Calculated properties

We ran HISS on an O vacancy in amorphous In-Ga-Zn oxide (In:Ga:Zn = 2:1:3) (27 sampled sites that can trap electrons, Fermi level at the conduction band minimum) (remark: a learned potential made the glass; not checked against measurements) and found that its site fraction with stable q = 0 is 56 % and its site fraction with stable q = +2 is 44 %.
When O-site vacancy in a low-density amorphous InGaZnO4 model (5.24 g/cm³) (sample size 29 (sites that can act as electron traps), Fermi level at EC) is calculated with HSE06 (relaxed in HSE06) (remark: a learned potential made the glass; not checked against measurements), the site fraction with stable q = 0 is 72 % and the site fraction with stable q = +2 is 28 %.
We ran HSE06 on oxygen vacancy in amorphous Ga2O3 (sample size 32 (sites that can act as electron traps), Fermi level at EC) (remark: a learned potential made the glass; not checked against measurements) and found that its site fraction with stable q = 0 is 97 % and its site fraction with stable q = +2 is 3 %.